{"formula": "Ti3Rh2NiGaAl2", "sg": "Amm2", "case": "Nb substituting for Ti (site 1 of 2), 11.1% Nb", "xc": "r2SCAN meta-GGA", "near-Fermi-level density of states (DOS, window half-width ≈ 0.4 eV) [states/eV per atom]": 0.481}